Computed values

According to DFT-r2SCAN, cubic La3Mg3HfNbO12 (space group Ia-3) has a modulus of elasticity in shear of 73 GPa and an E of 186 GPa.
According to DFT-r2SCAN, CuAu-ordered GaAlAs2 (space group P-4m2) has a modulus of elasticity in shear of 46 GPa and an E of 115 GPa.
According to DFT-r2SCAN, orthorhombic silicon dicarbide (space group Pna21) has a modulus of elasticity in shear of 203 GPa and an E of 480 GPa.
At the DFT-r2SCAN level, rhombohedral YAlH6 (space group R-3m) shows a modulus of elasticity in shear of 56 GPa and an E of 135 GPa.
According to DFT-r2SCAN, rhombohedral Mg3B4 (space group R-3m) has a modulus of elasticity in shear of 79 GPa and an E of 192 GPa.
At the DFT-r2SCAN level, MnCo10Ga4Al5 (space group I4/m) shows a modulus of elasticity in shear of 109 GPa and an E of 271 GPa.
According to r²SCAN+rVV10, tetragonal CsRb2Br2Cl (space group I4/mmm) has a modulus of elasticity in shear of 7 GPa and an E of 18 GPa.
According to r²SCAN+U, Ag2MnTeO6 (space group P-31c) has a modulus of elasticity in shear of 17 GPa and an E of 48 GPa.
According to DFT-r2SCAN, monoclinic Ba3PtZrS6 (space group Cc) has a modulus of elasticity in shear of 25 GPa and an E of 63 GPa.
According to DFT-r2SCAN, monoclinic Sc2HfO5 (space group C2/c) has a modulus of elasticity in shear of 80 GPa and an E of 210 GPa.
According to DFT-r2SCAN, PdSe (space group P42/mmc) has a modulus of elasticity in shear of 14 GPa and an E of 39 GPa.
According to DFT-r2SCAN, monoclinic Sr2Si3O8 (space group P21) has a modulus of elasticity in shear of 35 GPa and an E of 88 GPa.
According to DFT-r2SCAN, tetragonal Ta3Re4Al (space group I4/mmm) has a modulus of elasticity in shear of 127 GPa and an E of 331 GPa.
According to DFT-r2SCAN, monoclinic AuAl (space group C2/m) has a modulus of elasticity in shear of 35 GPa and an E of 94 GPa.
According to r²SCAN+rVV10, monoclinic Ag2ZnSiSe4 (space group Pc) has a modulus of elasticity in shear of 16 GPa and an E of 45 GPa.
At the r²SCAN+rVV10 level, monoclinic Cu16Cd8Sn7MoTe24Se8 (space group Cm) shows a modulus of elasticity in shear of 20 GPa and an E of 54 GPa.
At the DFT-r2SCAN level, cubic Ru2ZrPb (space group Fm-3m) shows a modulus of elasticity in shear of 97 GPa and an E of 249 GPa.
At the DFT-r2SCAN level, monoclinic Ca8Gd15AgO32 (space group C2/m) shows a modulus of elasticity in shear of 42 GPa and an E of 113 GPa.
According to DFT-r2SCAN, Ba3Sc2O6 (space group R-3c) has a modulus of elasticity in shear of 50 GPa and an E of 129 GPa.
At the DFT-r2SCAN level, cubic Cu2Cr3IrSe8 (space group P4332) shows a modulus of elasticity in shear of 31 GPa and an E of 83 GPa.
According to DFT-r2SCAN, Zr4W3Mo3Re2 (space group R-3m) has a modulus of elasticity in shear of 82 GPa and an E of 220 GPa.
According to r²SCAN+U, cubic calcium molybdate (space group Ia-3d) has a modulus of elasticity in shear of 22 GPa and an E of 58 GPa. In experiments on CaMoO4 (I41/a), the shear modulus is 40 GPa and the Young's modulus is 103 GPa.
At the DFT-r2SCAN level, hexagonal YGaO3 (space group P63cm) shows a modulus of elasticity in shear of 80 GPa and an E of 208 GPa.
According to DFT-r2SCAN, tetragonal ThAu2Al2 (space group P4/nmm) has a modulus of elasticity in shear of 54 GPa and an E of 143 GPa.